Simulation summary

HSE06 predicts that an O vacancy near the interface of amorphous Al2O3 on amorphous InGaZn4O7 (0.7 Å into the amorphous Al2O3 from interface 1, at a site bonded to 2 Al + 1 Zn) (remark: one site in one model; one charge is only metastable; includes a wider rearrangement of the stack; not converged with the cell's size; a lower structure may be missing; this method missed its lab check; includes rebonding) has an unrelaxed trap level (+1 → +2, initial-state geometry) above the valence band top of amorphous InGaZn$_{4}$O$_{7}$ of 0.51 eV, a reorganization energy in the final charge state, q = +1 → +2 of 3.43 eV and a mass-weighted structural difference between the equilibrium geometries in charge states +2 and +1 of 11.9 amu^½ Å.

HSE06 gives Ga on Hf's site near the interface of amorphous HfO2 on amorphous InGaZn4O7 (3.8 Å into the amorphous HfO2 from interface 1, at a site bonded to 7 O) (remark: one site in one model; a metastable level; includes a wider rearrangement of the stack; not converged with the cell's size; its depth differs with its charge; this method missed its lab check; includes rebonding) an unrelaxed trap level (0 → -1, initial-state geometry) above the valence band top of amorphous InGaZn$_{4}$O$_{7}$ of 2.95 eV, a reorganization energy in the final charge state, q = 0 → -1 of 1.75 eV and a mass-weighted structural difference between the equilibrium geometries in charge states 0 and -1 of 16.7 amu^½ Å.